When a hexagonal wurtzite Ga0.67Sc0.33N(0001) slab between the Ru-terminated (001) surfaces of two RuAl electrodes shorted together (8 cation layers, chemically ordered alloy with zigzag chains of the minority cation, CsCl-structured RuAl strained to fit the film, single ferroelectric domain) is calculated with r2SCAN+rVV10 (remark: not checked against measurements), the minimum in-plane principal strain applied to the electrode to match the film (positive for tension) is -4.0 % and the principal strain ε_max of the electrode constrained to the film lattice (negative if compressive) is -0.2 %.